crystal; symmetry; method; average DOS within approximately ±0.4 eV of the Fermi level [states/eV per atom]
VRh; P4/mmm; PBEsol; 1.087